1. LiAuAs2I8 (space group P2): HSE calculated band gap 2.47 eV
2. KZn2ScS4 (space group P-3m1): r²SCAN calculated band gap 1.96 eV
3. quartz-type GeO2: DD-r²SCANH with spin-orbit coupling calculated band gap 7.50 eV [observed: band gap 6.6 eV (hexagonal, quartz type)]
4. cubic GeTe: optB86b-vdW calculated band gap 0.31 eV [observed: GeTe (R3m): optical gap 0.5 eV]
5. NaNb2O4Br3 (space group Cmm2): rev-vdW-DF2 calculated band gap 0.73 eV
6. Tl2SrO2 (space group R-3m): DD-r²SCANH with spin-orbit coupling calculated band gap 2.78 eV
7. cubic antiperovskite Na3OI: r²SCAN+rVV10 calculated band gap 2.86 eV
8. Zr2HS3Cl3 (space group Cm): HSE calculated band gap 3.19 eV
9. LiCu2(BF4)F4 (space group P21/c): HSE calculated band gap 3.62 eV
10. KHgBrCl (space group I4/mmm): HSE calculated band gap 1.04 eV
11. LiIn3Br6 (space group P21/c): DD-RSH-CAM with spin-orbit coupling calculated band gap 2.89 eV
12. BaCuSi2P3 (space group P21/m): HSE calculated band gap 1.02 eV